First-principles data

- Sr3BeN2O (space group P4/mmm), (110) surface, 13.2 Å film: r2SCAN+rVV10 ionization energy 2.94 eV
- InSbS4 (space group P2/m), sheet, N = 3 layers: r2SCAN-L ionization energy 6.42 eV
- Cs2TlSb(010) surface (space group P2_1/m), 4.7 Å thick film: LDA ionization energy 3.14 eV
- ScCuSnS3(110) surface (space group Cmc2_1), 3.6 Å thick film: TM ionization energy 5.04 eV